Calculated properties

Formula & Symmetry & System & Functional & Remark & Net spin on the atom (in its Voronoi cell) [electrons] \\
\hline
diamond cubic Si & Fd-3m & In on Si's site next to interstitial Si, charge 0, spin 1/2, about Cs symmetry, nucleus: Si with 4 Si at 2.36 to 2.37 Å, 4.72 Å from the atom with the most spin & r2SCAN on HSE06 geometries & probably depends on the cell's size & 0.025 \\